How well do first-principles methods describe NO (P21/c)?

Density: calculated: rev-vdW-DF2 1.855 g/cm³ | experiment: 1.58 g/cm³ (solid, corrected to 0 K); 1.46 g/cm³ (solid, 98 K, calculated from X-ray cell, X-ray diffraction); 1.556 g/cm³ (solid, 78 K)